CdSe (P63/mmc) | WC | density of states within about 0.4 eV of the Fermi level: 0.136 states/eV per atom
CaPd2GeSi (I4mm) | HISS | density of states within about 0.4 eV of the Fermi level: 0.395 states/eV per atom
orthorhombic TaTi (No. 47), 1 + 1 superlattice | LDA | density of states within about 0.4 eV of the Fermi level: 1.325 states/eV per atom
AgLaPd2Al2 (P-3m1) | PBEsol | density of states within about 0.4 eV of the Fermi level: 0.556 states/eV per atom